Calculated properties

* cubic hafnium dioxide (space group Fm-3m, cubic): PBE calculated energy gap 3.88 eV; vs experiment: HfO2 (phase not stated): band gap 6.0 eV
* monoclinic gallium aluminum oxide GaAlO3 (space group Cm, monoclinic), at 1.5 GPa: PBEsol+D3(BJ) (remark: doubtful) hole effective mass m_h* harmonically averaged over directions 3.735 m0
* hexagonal indium gallium aluminum oxide In2GaAlO6 (space group P-6m2, hexagonal), on the lattice of Sc2GaAlO6: RPBE electron effective mass 0.27 m0
* cubic nickel (Ni) (space group Im-3m, cubic): PBE (remark: doubtful: the cell is unstable against strain in DFT) C11 142.1 GPa, C12 212.1 GPa, C44 152.5 GPa